decomposition of adsorbed SiHI$_{2}$ to adsorbed SiI$_{2}$ and adsorbed H on the silicon-terminated (10$\bar{1}$1) face of hexagonal MoSi$_{2}$ | r2SCAN+rVV10//rev-vdW-DF2 (remark: the same calculation in rev-vdW-DF2 missed its lab check; the surface itself rearranges; an adsorbate has partly split; the saddle has no imaginary mode on a rigid slab; the barrier may be too low, as DFT didn't follow the whole path) | activation energy from the adsorbed reactant 0.27 eV
one Ga atom on free-standing monolayer 1T-TiS2 with two S vacancies, one in each face and as close as they can be | rev-vdW-DF2 on r2SCAN+rVV10 geometries (remark: not checked against measurements; the empty opening is metastable; assumes that the spin changes freely) | activation energy for penetration of the sheet from the site where it lands 1.41 eV
hydroxylated monoclinic HfO2(-111), with 2.3 terminal OH and 2.3 bridging OH per nm², O atom (bonded to O and 2 Hf of the surface) of adsorbed atomic O, coverage 0.76 per nm² | r2SCAN on r2SCAN+rVV10 geometries | Bader charge on O in the ground state -0.61 e
Si–Si bond scission by aqueous HF$_{2}$⁻ in Si(GeH$_{3}$)(SiH$_{3}$)(OH)-SiH$_{3}$ (SiGe cluster model), 1 M etchant, 3 more waters treated explicitly, associative channel | r2SCAN-D4/SMD//B3LYP-D4 (remark: this method missed its lab check; no saddle was found, so a constrained structure stands in for it) | G(TS2) − G(separated reactants) for the Si–Si bond-breaking step at 25 °C 70.4 kJ/mol
macedonite (lead titanate), ruthenium at the titanium position | G₀W₀@r2SCAN + r2SCAN relaxation energies (remark: less sure for a partly filled d or f shell; a charge may not be stable; the host's gap is unsure; not converged with the cell's size; not checked against measurements) | (2−/1−) charge transition level above the VBM 2.51 eV
Zr$_{5}$CdPb$_{3}$ (space group P6$_{3}$/mcm, #193), after r2SCAN structural relaxation | PBEsol | average Fermi velocity 3.13 ×10⁵ m/s
gaseous BH(NHtBu), name: (tert-butylamido)hydridoboron | ωB97M-V//ωB97X-D3(BJ) (remark: not checked against measurements) | adiabatic ionization potential 6.08 eV
amorphous Ga-Zn-O with Ga:Zn = 2:1, Ga atom (bonded to 4 O at 1.80 to 1.87 Å) (the lower in coupling of 2 such), pristine structure from quench run 1 | HSE06 on r2SCAN geometries (remark: such values missed their lab check; a learned potential made the glass) | ⁷¹Ga quadrupolar coupling constant C_Q -13.8 MHz
interstitial H atom in the vicinity of the a-ZrO$_{2}$/a-Al$_{2}$O$_{3}$ interface, host a-Al$_{2}$O$_{3}$, depth from interface 1: 1.7 Å, bonded neighbors: 1 O at q = +1, 1 Al at q = -1 | HSE06 (remark: one site in one model; the H stays a proton, with its electrons on the stack's own atoms; this method missed its lab check) | one third of the trace of the 91Zr hyperfine tensor A, atom with the most spin, charge state 0 62.3 MHz
cubic indium arsenide (space group F$\bar{4}$3m, #216), interstitial tungsten atom | r2SCAN+rVV10 (remark: the spin is unsure; a lower state may be missing) | number of unpaired spins in charge state +2 2 | μ_W in the PAW sphere at defect charge state q = +2 1.45 Bohr magnetons
HfO$_{2}$ in the tetragonal P42/nmc structure with Y replacing 6.25% of the cations, charge-balanced by vacancies on 1.56% of the O sites, lattice-matched to the polar phase's (001) plane under -2% biaxial strain, own minimum-energy orientation, cation disorder from a single Hf$_{30}$Y$_{2}$O$_{63}$ SQS | HSE06 on r2SCAN+rVV10 geometries (remark: not checked against measurements) | theoretical energy gap (counting any defect levels) 6.01 eV
RuH$_{2}$(PF$_{3}$)$_{3}$* → RuH(PF$_{3}$)$_{3}$* + H* step on ruthenium/silicon-terminated CsCl-type RuSi(110) | RPBE//rev-vdW-DF2 | activation energy from the adsorbed reactant 0.48 eV
HI* → H* + I* on Al/Co-terminated CoAl(110) | optB88-vdW//rev-vdW-DF2 (remark: not checked against measurements) | Δ$_{r}$E for separately adsorbed species -2.19 eV
hydroxylated α-Al2O3(0001), with 15.3 bridging OH per nm², surface O atom (bonded to H and 2 Al, and to Hf of the adsorbate; donating 2 H bonds to O; 0.2 Å above the adsorbate-free surface's top heavy atom) beside intact adsorbed Hf(OEt)4, coverage 0.73 per nm² | PBEsol ΔSCF on r2SCAN+rVV10 geometries (remark: its lab check passed, but had no case like this) | O 1s binding energy (referenced to the vacuum level of the adsorbate-free surface, calibrated to one measured line) 536.03 eV | O 1s binding energy shift relative to the substrate peak 1.69 eV
trimethylsilylated α-cristobalite SiO$_{2}$(101) with 2.4 OSiMe3 and 2.4 OH per nm², etch step (*O)Si(CH3)3 + HF(g) → *OH + SiF(CH3)3(g) (HF breaking the last Si-O back bond), in-plane supercell area: 1.63 nm2 | r2SCAN+rVV10 | zero-point correction to the activation barrier from the adsorbed state 0.00 eV | zero-point energy correction to the transition-state energy, relative to the separated reactants 0.09 eV | ΔZPE of adsorption before reaction 0.08 eV | ZPE correction to the reaction energy (separated reactants → separated products) 0.03 eV
reaction Sc(acac)3(g) + 6 Al(CH3)3(g) → Al3Sc(s) + 3 Al(acac)(CH3)2(g) + 4 CH3CCH(g) + 10 H2(g), acac: acetylacetonate | optB88-vdW//rev-vdW-DF2 (remark: this method missed its lab check, putting depositions too far uphill) | ΔE$_{elec}$ of reaction 9.70 eV | Gibbs free energy change at 200 °C for gaseous reactants and products each at 1 bar 3.30 eV | Gibbs free energy change at 300 °C for gaseous reactants and products each at 1 bar 2.30 eV | Gibbs free energy change at 400 °C for gaseous reactants and products each at 1 bar 1.28 eV
gaseous ZnMe(NEtMe), name: (ethylmethylamido)(methyl)zinc | ωB97M-V without VV10//ωB97X-D3(BJ) (remark: not checked against measurements) | electronic contribution to the mean static polarizability 13.0 Å^3
the reaction CH3NCH2* → CH3NCH* + H* on Si-terminated Mo3Si(110) | harmonic transition-state theory on optB88-vdW//rev-vdW-DF2 (remark: the same calculation in rev-vdW-DF2 missed its lab check on barriers) | log10 of the forward rate coefficient in s⁻¹ at 200 °C 6.6 | log10 of the forward rate coefficient in s⁻¹ at 300 °C 7.9 | log10 of the forward rate coefficient in s⁻¹ at 400 °C 8.8 | log10(k$_{rev}$/s⁻¹) at 300 °C, per site at unit coverages 10.8 | log10 of the probability of reaction per surface impingement from the gas at 300 °C 0.0
IGZO (space group P2/m, #10), zinc-on-gallium antisite defect paired with magnesium at the zinc position, ordered rows of gallium and zinc, defect charge -1 | r²SCAN | Bader effective charge of an individual O atom at a distance of 1.3 Å from the defect center -1.34 e | Bader effective charge of an individual O atom at a distance of 1.5 Å from the defect center -1.38 e | Bader effective charge of an individual Zn atom at a distance of 1.6 Å from the defect center 1.32 e | net Bader charge of one oxygen atom located 2.7 Å from the center of the defect, for the lower-valued of 2 kinds of site there -1.38 e | Bader charge on a single O atom at 2.7 Å from the defect centre, the higher of 2 distinct values there -1.29 e | net Bader charge of one oxygen atom located 2.8 Å from the center of the defect, for the lower-valued of 2 kinds of site there -1.37 e
amorphous Ga-Zn-O with Ga:Zn = 1:2, O atom (bonded to 2 Ga and 1 Zn at 1.85 to 2.05 Å), pristine structure from quench run 2 | r²SCAN (remark: such values missed their lab check; a learned potential made the glass) | ¹⁷O quadrupolar coupling constant C_Q 5.56 MHz | EFG asymmetry parameter η 0.36
amorphous In-Ga-O with In:Ga = 1:1, In atom (with a share of the trapped electrons; neighbours O at 2.15, 2.23, 2.31, 2.48, 2.56 and 2.58 Å; nearest metal In at 2.87 Å; 3.04 Å from the defect) at interstitial H (charge -1; as a hydroxyl; nearest metals In at 2.7 Å, In at 2.7 Å, Ga at 2.9 Å, In at 3.0 Å and In at 3.0 Å) | r²SCAN (remark: not checked against measurements; a learned potential made the glass; metals trap two of the electrons, and in HSE06 such forms are almost never as stable as charge +1; without the cell's charged background, about 0.2 eV higher per unit of positive charge; with the core hole its sign may differ) | In 1s XPS binding energy shift (initial-state approximation) referenced to the mean of all In sites in the defect-free film 0.30 eV | initial-state ΔBE(In 1s) vs. the same atom without the defect 0.17 eV
two-layer GaSe in parallel orientation (lower layer AbbA, upper layer BccB), stacking sequence read from the bottom up, capital letters denote anions | r2SCAN+rVV10 | vertical distance between the nearest atomic planes of adjacent layers 3.304 Å | ω$_{shear}$ (rigid layers) 13.0 cm-1 | layer-breathing mode (LBM) frequency for rigid layers 24.3 cm-1
amorphous indium gallium zinc oxide with an atomic ratio of In:Ga:Zn = 3:1:2, Zn atom (bonded to 4 O; 3.30 Å from the defect) at interstitial H (charge -1; as H on metal; nearest metals Ga at 1.6 Å, Zn at 2.1 Å, In at 3.1 Å, Zn at 3.2 Å and In at 3.3 Å) | HSE06 on r2SCAN geometries (remark: such values missed their lab check; a learned potential made the glass; usually not the lowest form at this charge; includes a lasting rearrangement of the glass) | zinc-67 quadrupolar coupling C_Q -7.6 MHz
SiO$_{2}$/Si(001) stack, Si atom (bonded to 1 N at 1.82 Å and 3 Si at 2.35 to 2.43 Å; bonded to the added N; 5.0 Å into the Si from the interface) at N on Si's site with added H (charge 0; 3.5 Å into the Si from the interface) in a stack | r2SCAN ΔSCF on HSE06 geometries (remark: atoms' shifts narrowly missed their lab check; one small model of the interface; the frozen core made Si's shifts 12% too large in test molecules) | Si 2p XPS chemical shift from the mean binding energy inside the defect-free silicon 0.96 eV